Simulation summary

With hybrid DFT (HSE06), we obtain for monoclinic Cu$_2$ZnSnTe$_2$Se$_2$ (#5) (carriers: holes) a m$_h$* in the lightest direction (HSE06) of 0.19 mₑ, a HSE06-calculated hole mass m$_h$ along the highest-mass direction of 0.77 mₑ, an assured HSE06 hole DOS effective mass of 0.34 mₑ, a valence-band N$_v$*K* at the HSE06 level of 0.9, an assured hole complexity factor calculated with the HSE06 hybrid functional of 0.9 and a smallest HSE06 direct gap between the top two valence bands near the band edge of 0.08 eV.

With DFT (r2SCAN), we obtain for the orthorhombic TaBe(130) surface (#63) a specific surface energy of 3.02 J/m^2.

With DFT (r2SCAN), we obtain for orthorhombic RuAl$_6$ (#63) a D$_{calc}$ of 4.03 g/cm³, a formation energy ΔE$_{cp}$ relative to the most competing phases of 0 meV/atom, an atomisation energy per atom of 4.33 eV atom⁻¹ and a density of states at the Fermi level of 0.27 per eV per atom.

Calculations on orthorhombic NaBi$_3$O$_4$Br$_2$ (#63) with hybrid DFT (HSE06) yield a calculated energy gap of 3.34 eV.